Computed values

HISS predicts that an O vacancy near the interface of orthorhombic Hf0.5Zr0.5O2(100) on amorphous Al2O3 (a-Al2O3 side, 2.3 Å from interface 1, site with 3 Al nearest neighbors) (remark: one site in one model; a lower structure may be missing; the same calculation in HSE06 missed its lab check) has a transition level above valence band of orthorhombic Hf0.5Zr0.5O2 (+2/0) of 4.83 eV.